DFT results

Compound; Space group; Case; Functional; Result; observed
rutile-type iridium oxide (100) surface; -; 11.3-Å-thick slab; r2SCAN+rVV10; DOS near EF (about ±0.2 eV) 0.700 states/eV per atom; -
MoRu (11-20) surface; #187; 4.2-Å-thick slab; PET-OMat-S (machine-learned potential); surface energy γ 2.5 J/m2; -
Cs5RbCl6 (10-10) surface; #164; 8.4-Å-thick slab; DFT-PBEsol; surface energy γ 0.3 J/m2; -
hexagonal close-packed silver (0001) surface; -; 18.8-Å-thick slab; DFT (LDA); DOS near EF (about ±0.2 eV) 0.286 states/eV per atom; -
HgZn2Te3; #156; -; PET-OMat-S+D3(BJ) (machine-learned potential); compression modulus 44 GPa; -
Cu2O; Pn-3m; (111) surface, 7.3 Å film; DFT-PBE; conduction band minimum below the vacuum level 4.3 eV; Cu2O (cuprite, Pn-3m): electron affinity 3.3 eV (approximate)
Sn4Ge2HfSiO16; #69; -; mBJ; me* 0.32 m_e; -
LiNiP2O7; #5; neutral vacancy on the phosphorus sublattice, 33-atom supercell, referenced to the pure elements; DFT-PBEsol; defect formation energy 10.1 eV; -
Th2Cu; #140; -; DFT (r2SCAN); "density ρ 11.49 g/cm^3; nearest-neighbor distance averaged over all atoms 3.011 Å; average distance between Cu and its 10 nearest neighbours 3.045 Å"; -
hafnium germanate (HfGeO4); #65; neutral vacancy on the oxygen sublattice (next to 1 Ge and 2 Hf), -0.8% biaxial epitaxial strain on (010) (ordered-phase indexing), 24-atom simulation cell; DFT-PBEsol; "calculated largest energy gap near the Fermi level 1.666 eV; calculated E_LUMO − E_HOMO 1.666 eV"; -
TiMoSi2; Imm2; -; DFT (LDA); "DOS near EF (about ±0.2 eV) 0.418 states/eV per atom; mean Fermi speed 4.621 10⁵ m/s"; -
Cd2HgCl6; #12; -; PET-OMat-S+D3(BJ) (machine-learned potential); compression modulus 21 GPa; -